Compound & Symmetry & System & Functional & Remark & Result \\
\hline
amorphous ternary oxide containing indium and gallium in a mole ratio of 3 to 1 & - & hydroxyl's O at interstitial H (charge +1) & LAK with a full core hole on r²SCAN geometries & such values missed their lab check; a learned potential made the glass; some sites aren't minima in HSE06; some sites include a lasting rearrangement of the glass & onset of the O K-edge absorption (where the cross-section reaches 0.25 Mb, with 1 eV broadening, calibrated to ZnO's measured peak, mean over 16 sites) 533.58 eV; onset of the O K-edge absorption (where the cross-section reaches 0.25 Mb, with 1 eV broadening, calibrated to ZnO's measured peak, lowest of 16 sites) 532.85 eV; onset of the O K-edge absorption (where the cross-section reaches 0.25 Mb, with 1 eV broadening, calibrated to ZnO's measured peak, highest of 16 sites) 534.25 eV; scatter (1σ) of the onset of the O K-edge absorption (over 16 sites) 0.34 eV; onset of the O K-edge absorption (where the cross-section reaches 0.25 Mb, with 1 eV broadening, calibrated to ZnO's measured peak, mean over the 4 sites where it's bonded to 2 In and 1 Ga) 533.79 eV; onset of the O K-edge absorption (where the cross-section reaches 0.25 Mb, with 1 eV broadening, calibrated to ZnO's measured peak, mean over the 9 sites where it's bonded to 3 In) 533.42 eV \\
surface decomposition of W(CH3)6* to W(CH2)(CH3)5* + H* on the Si termination of tetragonal-phase WSi2(112) & - & - & rev-vdW-DF2 & this method missed its lab check; only an estimate, as no saddle converged & activation barrier from the adsorbed reactant 0.63 eV; energy of the transition state relative to the gas-phase reactant 0.04 eV \\
the gas-phase dissociation TaCl2Br⁺ → TaCl2⁺ + Br & - & - & ωB97M-V//ωB97X-D3(BJ) & not checked against measurements & dissociation energy at 0 K 4.30 eV \\
Ru–I pair (neutral atoms, isolated) & - & lowest-lying state found, central collision (b = 0), energy in the centre-of-mass frame & scalar-relativistic MP2 & not checked against measurements & distance of closest approach (at 1 eV) 1.936 Å; distance of closest approach (at 3 eV) 1.860 Å; distance of closest approach (at 10 eV) 1.700 Å; distance of closest approach (at 30 eV) 1.491 Å; distance of closest approach (at 100 eV) 1.227 Å; distance of closest approach (at 300 eV) 0.973 Å \\
tetragonal P42/nmc ZrO2 with Al substituting 6.25% of the cation sites and charge-compensating vacancies on 1.56% of the O sites & - & 0% biaxial strain relative to the polar phase's (111) plane, lowest-energy orientation for this phase, one Zr30Al2O63 SQS cell & r²SCAN+rVV10 & not checked against measurements & shortest edge of the pseudocubic cell 5.067 Å; middle edge of the pseudocubic cell 5.075 Å; longest edge of the pseudocubic cell 5.218 Å \\
MoO2I2(a) → MoO2I(a) + I(a) on the Mo(110) surface with a preadsorbed oxygen density of 10.7 atoms/nm² & - & 1.12 nm² surface supercell & harmonic transition-state theory on r²SCAN+rVV10//rev-vdW-DF2 & the same calculation in rev-vdW-DF2 missed its lab check on clean surfaces' barriers; the layer has a lower arrangement that the search missed; the barrier may be far too high, as the path may not begin at the reactant's lowest pose; the layer rearranges into a higher form than its reference, and a lower one may exist; no saddle was found on the path & log10 of the reaction probability per collision from the gas (300 °C, if the layer doesn't block it) 0.0 \\
single Sb atom on freestanding 1H-WSe2 monolayer with one Se vacancy in the top Se layer & - & landing site for approach from below & r²SCAN+rVV10 & - & Bader charge of Sb 0.04 e; Hirshfeld moment of Sb 2.69 μB; net spin moment 3 μB; shortest Sb-Se distance 3.69 Å \\
gaseous SiHFBr & - & name: bromofluorosilyl radical & ωB97X-D3(BJ) & - & harmonic wavenumber (mode 1 of 6 in ascending order) 207 cm-1; harmonic wavenumber (mode 2 of 6 in ascending order) 450 cm-1; harmonic wavenumber (mode 3 of 6 in ascending order) 684 cm-1; harmonic wavenumber (mode 4 of 6 in ascending order) 763 cm-1; harmonic wavenumber (mode 5 of 6 in ascending order) 889 cm-1; harmonic wavenumber (mode 6 of 6 in ascending order) 2198 cm-1 \\
gas-phase reaction GaH3(NCMe) → GaH3 + MeCN & - & NCMe: acetonitrile & ωB97M-V//PBE0-D3(BJ) & this method missed its lab check & bond dissociation enthalpy at 298 K 53.8 kJ/mol; Gibbs energy of reaction at 298 K and 1 bar 19 kJ/mol; Gibbs energy of reaction at 500 K and 1 bar -7 kJ/mol; Gibbs energy of reaction at 700 K and 1 bar -33 kJ/mol \\
LaPdSn & Pnma & r2SCAN structure, axes b < a < c & r²SCAN & - & product ρλ of resistivity and mean free path (constant mean free path, along a) 24.8 ×10⁻¹⁶ Ω m²; product ρλ of resistivity and mean free path (constant mean free path, along b) 14.8 ×10⁻¹⁶ Ω m²; product ρλ of resistivity and mean free path (constant mean free path, along c) 25.7 ×10⁻¹⁶ Ω m²; product ρλ of resistivity and mean free path (constant mean free path, from the conductivity's mean over directions) 20.4 ×10⁻¹⁶ Ω m² \\
ordered Hf0.5Zr0.5O2 & Cmmm, no. 65 & B_Hf defect & DD-RSH-CAM & this method missed its lab check & transition level above valence band (+3/+2) 1.73 eV; transition level below conduction band (+3/+2) 4.73 eV \\
wurtzite Al0.75Sc0.25N with Zn on 8.33% of the cation sites and O on 8.33% of the anion sites & - & zero pressure, one Al32Sc12Zn4N44O4 SQS, single-domain state & HSE & not checked against measurements & piezoelectric constant e33 2.35 C/m²; piezoelectric constant e31 -0.71 C/m²; piezoelectric constant e15 -0.27 C/m²; piezoelectric constant e31,f of a clamped film -1.99 C/m² \\